Computed values

1. ordered K0.5Na0.5AlTe2 [I422]: vdW-DF-cx lowest optical-branch frequency at the BZ center (negative for an imaginary mode) 53.28 cm^-1
2. graphite (C) [P63/mmc], +2% biaxial strain in the (0001) plane: rVV10 (remark: doubtful) lowest optical-branch frequency at the BZ center (negative for an imaginary mode) 34.99 cm^-1
3. ordered ZnS0.5Se0.5 [P3m1]: DFT (PBE) lowest optical-branch frequency at the BZ center (negative for an imaginary mode) 45.32 cm^-1, ⟨ε_∞⟩ 6.577
4. B1 NbC, biaxial ε_∥ = -4.5%, (111) plane: DFT (PBEsol) lowest optical-branch frequency at the BZ center (negative for an imaginary mode) 597.6 cm^-1
5. MoRu2Al [Fm-3m]: DFT (PBE) lowest optical-branch frequency at the BZ center (negative for an imaginary mode) 134.2 cm^-1
6. ZnCs4Cl6 [Im-3m]: DFT (PBEsol) lowest optical-branch frequency at the BZ center (negative for an imaginary mode) 36.47 cm^-1, ⟨ε_∞⟩ 2.440
7. HfZrCN [P4/mmm], at 3 GPa: DFT (PBE) lowest optical-branch frequency at the BZ center (negative for an imaginary mode) 185.9 cm^-1